DFT results

| crystal | space group | system | experiment | theory | remark | specific surface energy [J m⁻²] |
|---|---|---|---|---|---|---|
| Ca2(C2O4)(O2) | #12 | (20-1) face | Ca2(C2O4)(O2) (R-3c): surface energy = 0.23 J/m² (experimental) | r2SCAN meta-GGA | - | 0.42 |
| Mn3Co2Si | #227 | (110) face | - | r2SCAN meta-GGA | - | 2.17 |
| Mn3Co2 | R-3m | (10-14) surface | - | r2SCAN meta-GGA | - | 2.36 |
| Zn2AuInO4 | #166 | (11-20) face | - | r2SCAN meta-GGA | - | 1.08 |
| TiW4SiB2 | #140 | (111) face | - | r2SCAN meta-GGA | - | 3.21 |
| LaMn2N2 | #164 | (0001) face | - | r2SCAN meta-GGA | - | 1.53 |
| LiCr4Se5 | I4/m | (310) surface | - | r²SCAN+rVV10 | - | 0.62 |
| LaMn2Si2 | #139 | (103) face | - | r2SCAN meta-GGA | - | 1.17 |
| SrYCuFeO5 | #129 | (113) face | - | r²SCAN+U | may be polar | 1.13 |
| Mn3C6N8S3 | #174 | (0001) face | - | r²SCAN+U+rVV10 | - | 0.04 |
| Ti4GaB6 | #187 | (0001) face | - | r2SCAN meta-GGA | - | 2.26 |
| PdZnP2 | #29 | (010) face | - | r2SCAN meta-GGA | - | 0.74 |